We ran r²SCAN on monoclinic ordered PdSn0.5Si0.5 in P2_1/m, no. 11 and found that its ε2^inter(3 eV) is 14 and its ε2^inter(5 eV) is 7.4.
When CdI2-type HfTe2 is calculated with r²SCAN+rVV10, the ε2^inter(0.5 eV) is 0.03, the ε2^inter(0.75 eV) is 0.07, the ε2^inter(1 eV) is 7.0, the ε2^inter(1.25 eV) is 16, the ε2^inter(1.5 eV) is 25 and the ε2^inter(2 eV) is 13.
When hexagonal hafnium zinc antimonide Hf6ZnSb2 in P-62m, no. 189 is calculated with r²SCAN, the ε2^inter(3 eV) is 13 and the ε2^inter(5 eV) is 9.8.
When Ca2In6Ga in Cmmm is calculated with r²SCAN, the ε2^inter(3 eV) is 9.4 and the ε2^inter(5 eV) is 3.3.
When rhombohedral Y8PtTe4Se3 in R-3m, no. 166 is calculated with r²SCAN+rVV10, the ε2^inter(0.5 eV) is 42, the ε2^inter(0.75 eV) is 31, the ε2^inter(1 eV) is 18, the ε2^inter(1.25 eV) is 11, the ε2^inter(1.5 eV) is 8.5 and the ε2^inter(2 eV) is 6.3.
When rhombohedral barium platinum zinc phosphide Ba2Pt6ZnP in R-3m, no. 166 is calculated with r²SCAN, the ε2^inter(0.5 eV) is 50, the ε2^inter(0.75 eV) is 46, the ε2^inter(1 eV) is 22, the ε2^inter(1.25 eV) is 15, the ε2^inter(1.5 eV) is 13 and the ε2^inter(2 eV) is 17.
When tetragonal CuZnGa4 intermetallic in I4/mcm, no. 140 is calculated with r²SCAN, the ε2^inter(3 eV) is 13 and the ε2^inter(5 eV) is 3.6.
When monoclinic La3Pd2In3 intermetallic in C2/m, no. 12 is calculated with r²SCAN, the ε2^inter(3 eV) is 9.2 and the ε2^inter(5 eV) is 7.3.
We ran r²SCAN on tetragonal Sr2Au7Sn intermetallic in P-4m2, no. 115 and found that its ε2^inter(0.5 eV) is 107, its ε2^inter(0.75 eV) is 57, its ε2^inter(1 eV) is 36, its ε2^inter(1.25 eV) is 24, its ε2^inter(1.5 eV) is 17 and its ε2^inter(2 eV) is 12.
When orthorhombic Ag2Nb3AsS6 in Amm2, no. 38 is calculated with r²SCAN, the ε2^inter(3 eV) is 14 and the ε2^inter(5 eV) is 12.
We ran r²SCAN on La2Mg3Cu9 in C222 and found that its ε2^inter(0.5 eV) is 92, its ε2^inter(0.75 eV) is 58, its ε2^inter(1 eV) is 43, its ε2^inter(1.25 eV) is 35, its ε2^inter(1.5 eV) is 23 and its ε2^inter(2 eV) is 14.
When monoclinic Ru2Rh intermetallic in C2/m, no. 12 is calculated with r²SCAN, the ε2^inter(3 eV) is 32 and the ε2^inter(5 eV) is 7.1.